Al-site Na in C54 RuAl₂ (doped with 25% sodium) was studied in r²SCAN, where its unit cell dimension a equals 4.722 Å, its b-axis length equals 8.047 Å, its lattice parameter c equals 9.201 Å, its average nearest-neighbor distance at the 10-coordinate dopant site equals 2.698 Å and its ΔV/V (per-atom volumes) equals 5.881 %. A neutral Hg vacancy (site 4 of 4) in MgHg₄Zn₃S₈ (magnesium mercury zinc sulfide) (space group P3m1, No. 156) (48-atom simulation cell, with respect to the elemental phases) was studied in SCAN+rVV10 (remark: doubtful: it includes the strain energy of another functional's geometry), where its energy of formation equals 2.62 eV. Within N12, In substituting for Nb in Heusler NbCo2Al (space group Fm-3m) (1 in 8) (remark: doubtful: it includes the strain energy of another functional's geometry) is found to have an energy of substitution of 1.02 eV. Within rev-vdW-DF2, SrGe2I3Br3 (space group Cm) is found to have a heat of formation of -1.21 eV per atom. BaSr₂TiAl₂O₉ (space group P3̄m1, No. 164) was studied in MS2 (remark: doubtful: the average over energy may be far from the value at the Fermi level itself, and can even change the other way), where its density of states N(E) averaged over approximately E_F ± 0.4 eV equals 0.606 states/eV per atom. Within GGA-PBEsol, a neutral Ni vacancy (site 1 of 2) in Ni (space group R-3m) (27-atom cell) (remark: doubtful: it relaxed to a cell whose proportions differ from the given one's by over 8%) is found to have a density of states N(E) averaged over approximately E_F ± 0.4 eV of 1.571 states/eV per atom, a spin polarization around the Fermi energy of -68.57 %, a net spin magnetisation per cell of 17.04 μB and a largest atomic spin magnetic moment of 0.710 μB. Hf substituting for Zr (13-fold site) in Zr6CoSn2 (space group P-62m) (1 in 18) was studied in DFT-LDA, where its density of states N(E) averaged over approximately E_F ± 0.4 eV equals 1.072 states/eV per atom. the Nb-Co-Ni-Al compound Nb₄Co₃Ni₃Al₂ (space group Pm, No. 6) was studied in BEEF-vdW, where its cell volume per atom equals 13.5 Å3/atom. Within r2SCAN+D3(BJ), Hf₂TiS₃Se₃ (space group R3, No. 146) is found to have an absorption edge at α = 10 μm⁻¹ of 1.306 eV, an optical reflectance for 589 nm light of 43.63 %, an index of refraction at 589 nm of 3.343, a 589 nm extinction coefficient of 2.204, an index of refraction at 193 nm of 2.032 and a 193 nm extinction coefficient of 1.439. Ag₄Hg₂Sn₂Se₇S (space group Pm, No. 6) was studied in HSE, where its calculated E_gap equals 0.54 eV. The (100) surface plane of Pb₄Se₃Te (space group Imm2, No. 44) (9.3 Å thick film) was studied in HSE, where its calculated minimum direct band gap equals 0.887 eV. The (100) surface plane of Ba-Zn-Bi compound BaZn₂Bi₂ (space group I4/mmm, No. 139) (7.5 Å thick film) was studied in r²SCAN, where its average nearest-neighbor distance equals 2.878 Å, its vertical distance between the film's topmost and bottommost nuclei equals 4.991 Å and its closest atom–atom distance equals 2.453 Å. A neutral O vacancy in FeAs₂O (space group Pmc2₁, No. 26) (32-atom simulation cell, with respect to the elemental phases) was studied in HSE (remark: doubtful: it includes the strain energy of another functional's geometry), where its energy of formation equals 4.97 eV. Within r²SCAN, the (001) surface of HfCoAl2 (space group Cmcm) (9.9 Å film) is found to have a surface energy of 2.17 J/m². MgZn₃S₃Te (space group Pm, No. 6) was studied in PET-OMat-S (machine-learned potential), where its G_H equals 24.01 GPa, its VRH-averaged elastic modulus E equals 63.16 GPa and its Poisson's ratio ν_H in the Hill approximation equals 0.315. Within r²SCAN, Al-site Cu (next to 6 Al and 8 Ru) in Ru-Al compound Ru₂Al₃ (space group I4/mmm, No. 139) (substitution level 1/15) is found to have an energy of substitution of 2.25 eV. Within r²SCAN, a neutral Sb antisite on the P site in Ti₄N₂PSb (space group P6̄m2, No. 187) (32-atom supercell) is found to have a density of states N(E) averaged over approximately E_F ± 0.4 eV of 0.483 states/eV per atom. Within r2SCAN+D3(BJ), a neutral Mg vacancy in MgSn₂O₃ (magnesium tin oxide) (space group Pmmn, No. 59) (24-atom simulation cell, with respect to the elemental phases) is found to have an energy of formation of 5.19 eV. The (010) surface plane of Hf₂ZrIrAu₂Al₃ (space group Amm2, No. 38) (11.6 Å thick film) was studied in r²SCAN, where its average nearest-neighbor distance equals 2.608 Å, its vertical distance between the film's topmost and bottommost nuclei equals 10.18 Å and its closest atom–atom distance equals 2.525 Å. The (110) surface plane of W-Fe-Al compound WFe₂Al (space group P4/mmm, No. 123) (4.0 Å thick film) was studied in r2SCAN+SOC, where its density of states N(E) averaged over approximately E_F ± 0.2 eV equals 0.667 states/eV per atom, its largest atomic spin magnetic moment equals 2.578 μB and its magnitude of the largest atomic orbital magnetic moment equals 0.073 μB. TiMnS4 (space group P2/m) was studied in HSE, where its magnetization M equals 0.50 μ_B/atom. Within r2SCAN+D4, the (100) surface plane of Cu-Zn-Al compound CuZn₂Al (space group I4/mmm, No. 139) (5.6 Å thick film) (remark: doubtful) is found to have a density of states N(E) averaged over approximately E_F ± 0.2 eV of 0.337 states/eV per atom. Within HSE, the (112̄0) surface plane of Ni-Ag-Cu compound NiAg₂Cu₄ (space group R3m, No. 160) (5.3 Å thick film) is found to have a density of states N(E) averaged over approximately E_F ± 0.2 eV of 0.274 states/eV per atom, a spin polarization around the Fermi energy of -1.67 % and a largest atomic spin magnetic moment of 1.026 μB. Within GGA-PBEsol, ScAl2B3N6 (space group Cm) is found to have a bulk modulus B of 222 GPa.